DFT results

FeAu4, (101) film, about 8 Å thick ({551} on the underlying cubic axes) / DFT-PBEsol / net spin moment 0.63 Bohr magnetons per atom